First-principles data

With r2SCAN meta-GGA, we obtain for the (110) surface of Ti6InGa (Cmmm) a surface energy σ of 1.75 J/m2.
With HSE06 hybrid DFT, we obtain for CaAg2SiO4 (P213) an average volume per atom of 13.8 A^3/atom.
Calculations on the (010) surface of Fe(NO3)2 (P21/c) with r2SCAN+U+rVV10 yield a surface energy σ of 0.43 J/m2.
With r2SCAN+rVV10, we obtain for the (001) surface of Ge34Sb5 (No. 2) a surface energy σ of 0.57 J/m2.